DFT results

## ordered ZnGa0.5Al0.5 [P4/mmm]
DFT-r2SCAN results
current spin polarization P (majority minus minority): 0.00 %
lowest plasma frequency ωp along any direction: 11.27 eV
ωp (maximum over directions): 11.88 eV
ρλ: 6.2 10⁻¹⁶ Ω m²
minimum ρλ over the transport axes: 6.0 10⁻¹⁶ Ω m²
product of bulk resistivity and mean free path along the least favourable axis: 6.6 10⁻¹⁶ Ω m²

## Ag2TaNbO6 [R3]
DFT-HSE06 results
net spin moment: 0.0 Bohr magnetons per atom

## Cd2BiSb [P212121]
r2SCAN+rVV10 results
E_form: 0.0 eV per atom

## K4Dy3BiS8 [R-3m]
r2SCAN with the gap of HSE06, with independent particles results
optical constant k of the film at 193 nm: 1.25
n (film, λ = 193 nm): 1.85